With MACE-MPA-0+D3(BJ) (machine-learned potential), we obtain for YErV2O8 in I-4 (biaxially strained by +3% in the (001) plane) a cell volume per atom of 12.4 Å³/atom.